r2SCAN+rVV10 run on CuInTeS [Cc] finished: vibrational Helmholtz free energy at 50 K = 27 meV/atom, vibrational Helmholtz free energy at 100 K = 22 meV/atom, vibrational Helmholtz free energy at 200 K = -2 meV/atom, vibrational Helmholtz free energy at 298 K = -36 meV/atom, vibrational Helmholtz free energy at 600 K = -185 meV/atom, vibrational Helmholtz free energy at 1000 K = -441 meV/atom
r2SCAN+U run on SrCo2As2O8 [R-3] finished: Sr RMS displacement per axis at 298 K = 0.140 Å, Co RMS displacement per axis at 298 K = 0.080 Å, As RMS displacement per axis at 298 K = 0.073 Å, O RMS displacement per axis at 298 K = 0.100 Å